Calculated properties

Crystal; Symmetry; Case; Theory; Remark; Result
bare anatase TiO2(101); -; reaction Ti* + 4 Htfac(g) → Ti vacancy holding 4 H + Ti(tfac)4(g) (tfac = trifluoroacetylacetonate) at a top Ti atom (originally bonded to 5 O), 1.55 nm² cell; RPBE//r2SCAN+rVV10; r2SCAN+rVV10 missed its lab check on which materials etch; overall reaction energy per atom removed 0.79 eV
monoclinic HfO₂; -; complex formed by a Sc atom occupying a Hf lattice site and an O vacancy defect, in its lowest form at each charge; HSE; "the supercell may bias an open shell's anisotropy; not checked against measurements"; "lowest principal value of the elastic dipole (positive if it expands the crystal) (charge 0) -4.3 eV; middle principal value of the elastic dipole (positive if it expands the crystal) (charge 0) -2.4 eV; highest principal value of the elastic dipole (positive if it expands the crystal) (charge 0) -0.4 eV"
an O vacancy with added 2 H near the interface of Al2O3 on As-terminated In0.5Ga0.5As(001); -; 1.0 Å into the amorphous Al2O3 from interface 1, the upper As-terminated (001) face of In0.5Ga0.5As against Al2O3; r²SCAN; "one site in one model; a metastable level in HSE06; the glass itself may hold the carrier; includes a wider rearrangement of the stack; the same calculation in HSE06 missed its lab check"; transition level above valence band of In0.5Ga0.5As (-1/-2) 0.07 eV
TiN(111) with a full NH adlayer extending the nitrogen sublattice; -; "C atom (bonded to 3 H and Al; one of 2 alike) of intact adsorbed AlMe2(OiPr), coverage 1.08 per nm²"; r2SCAN ΔSCF on r2SCAN+rVV10 geometries; "its lab check passed, but had no case like this; an idealized termination; the hole is probably overscreened in this small cell"; core-level C 1s binding energy (from the Fermi level, calibrated to one measured line) 283.93 eV
oxygen vacancy near the a-ZrO₂/a-SiO₂ interface; -; 1.3 Å into the amorphous ZrO2 from interface 2, at a site bonded to 3 Zr; r²SCAN; "one site in one model; the defect moves or rebonds away from this site; a nearby site is lower; a lower state of another sort isn't counted; a lower structure may be missing; the same calculation in HSE06 missed its lab check"; effective correlation energy U (charge +1) 0.14 eV
NbSi2; P6222; Zn migration by the vacancy mechanism, on Si's site, paired with a vacancy of Si, rich limits set by the pure elements or spontaneous vacancies, ignoring other compounds; PBEsol on r2SCAN geometries; "the same calculation in r2SCAN missed its lab check; diffusion in real samples may be far faster"; "activation energy of diffusion with equilibrium vacancies (Nb-rich) 2.60 eV; activation energy of diffusion with equilibrium vacancies (Si-rich) 3.58 eV"
β-Si₃N₄(0001) functionalized with OH at 6.0/nm² and NH at 6.0/nm²; -; band of the antisymmetric C-H stretch of CH3 bonded to Si (6 modes per cell) at the reacting site after the step O-H* + SiMe3(NMe2) → O-SiMe3* + HNMe2, 1.5 nm² cell; r2SCAN+rVV10; "such values missed their lab check in r2SCAN+rVV10; the product may have lower forms"; "harmonic wavenumber (intensity-weighted mean) 3089 cm-1; anharmonic wavenumber (Morse estimate) 2962 cm-1; harmonic wavenumber with D in place of H 2283 cm-1"
hydroxylated α-Al2O3(0001), with 15.3 bridging OH per nm²; -; reaction O-H* + AsCl3 → O-AsCl2* + HCl (first ligand exchange), 1.37 nm² cell; RPBE//r2SCAN+rVV10; not checked against measurements; "adsorption energy before reaction (negative if bound) 0.07 eV; reaction energy (from the separated reactants to the separated products) 0.48 eV; reaction energy (from the separated reactants to the adsorbed products, before desorption) 0.45 eV; desorption energy of the gaseous product 0.03 eV"
the reaction Ti(N(CH3)2)2Cl2* → Ti(CH3NCH2)(N(CH3)2)Cl2* + H* on Si-terminated C54-TiSi2(111) precovered with 3.7 N(CH3)2 per nm²; -; 1.36 nm² cell; RPBE//rev-vdW-DF2; the reactant is unbound in this method, so this means little; activation barrier from the adsorbed reactant 1.87 eV
hydrolytic Si–N scission by the acid H₃O⁺(aq) in a SiF₃-N(SiH₃)₂ cluster representing silicon nitride; -; 4 further explicit waters, etchant at 1 mol/L, associative path; ωB97M-V/SMD//B3LYP-D4; "this method missed its lab check; probably too high, as the hydronium must stay beside the bond; ωB97M-V's Si-N barriers are far below those from measured etch rates"; "gas-phase electronic part of the Gibbs energy barrier at 25 °C 42.8 kJ/mol; continuum solvation part of the Gibbs energy barrier at 25 °C -43.1 kJ/mol; zero-point part of the Gibbs energy barrier at 25 °C -3.4 kJ/mol; thermal enthalpy part of the Gibbs energy barrier at 25 °C -2.5 kJ/mol; entropic (-TΔS) part of the Gibbs energy barrier at 25 °C 60.1 kJ/mol"
Ta; P42/mnm; interstitial S, most stable site, S next to 7 Ta, S taken from H2S with release of H2; PBEsol on rescaled r2SCAN geometries; not checked against measurements; "solution energy (without zero-point energy) -0.49 eV; solution energy (with zero-point energy from r2SCAN) -0.55 eV"
amorphous mixed oxide of indium, gallium and zinc in the atomic proportions 5:1:6; -; "O atom (bonded to 1 In and 3 Zn; 2.82 Å from the defect) at interstitial H (charge -1; as H on metal; nearest metals Zn at 1.6 Å, Zn at 1.9 Å, In at 2.0 Å, Zn at 2.2 Å and In at 3.4 Å)"; r²SCAN; "such values missed their lab check; a learned potential made the glass; usually not the lowest form at this charge"; "quadrupole coupling C_Q of ¹⁷O -1.34 MHz; field-gradient asymmetry η 0.78"
reaction Ru(dmbd)(CO)3(g) + 3 CH3OH(g) → Ru(s) + dmbd(g) + 6 HCHO(g); -; dmbd: 2,3-dimethylbutadiene; optB88-vdW//rev-vdW-DF2; this method missed its lab check, putting depositions too far uphill; "electronic reaction energy 5.01 eV; reaction free energy with each gas at 1 bar (200 °C) 2.42 eV; reaction free energy with each gas at 1 bar (300 °C) 1.99 eV; reaction free energy with each gas at 1 bar (400 °C) 1.55 eV"
amorphous In-Zn oxide (In:Zn = 5:1); -; "O atom (neighbours In at 2.11 Å (which has 5 O), In at 2.12 Å (5 O), In at 2.23 Å (6 O), In at 2.27 Å (6 O); 3.8 Å from the defect) at an O vacancy (charge +2; the missing O was bonded to 3 In; nearest metals In at 1.9 Å, In at 2.1 Å, In at 3.0 Å, In at 3.6 Å and In at 3.7 Å), 1 eV broadening, energy scale calibrated to ZnO's measured peak"; r2SCAN with a full core hole; "such values missed their lab check; a learned potential made the glass; includes a lasting rearrangement of the glass"; "onset of the O K-edge absorption (where the cross-section reaches 0.25 Mb) 531.36 eV; centroid of the O K-edge absorption (over 528 to 548 eV) 538.45 eV; peak energy of the O K-edge absorption (1st of 3 peaks) 532.9 eV; peak energy of the O K-edge absorption (2nd of 3 peaks) 538.7 eV; peak energy of the O K-edge absorption (3rd of 3 peaks) 542.9 eV"
(111)-oriented germanium passivated with one hydrogen atom on each topmost atom; -; ordered monolayer of the alkene C6H12 (Ge-H* + R-CH=CH2 → Ge-CH2CH2R*, R = butyl), 4.81 molecules per nm², 2 per cell; r2SCAN+rVV10 on rev-vdW-DF2 geometries; not checked against measurements; reaction energy per molecule (from the uncoated surface and the gas, negative if favourable) -1.72 eV
bare ZrN(100) surface; -; ordered monolayer of the amine C12H27N (R-NH2 → RNH2*, R = dodecyl), 4.77 molecules per nm², 1 per cell; rev-vdW-DF2; "this kind of calculation missed its lab check; such changes were mostly too negative; its size may be too small, as electrons can leak through the layer"; change in work function on coating -1.11 eV